DFT results

r²SCAN predicts that cubic Pu3YBa4O12 (Im-3m) has a net spin moment of 0.00 μB per atom.
r²SCAN gives hexagonal GaCo3Hf2 (P6_3/mmc) a net spin moment of 0.00 μB per atom.
r²SCAN gives Sc3VC3 (Cmcm) a net spin moment of 0.00 μB per atom.
r²SCAN+U predicts that tetragonal MoZrScO6 (P4_2nm) has a net spin moment of 0.00 μB per atom.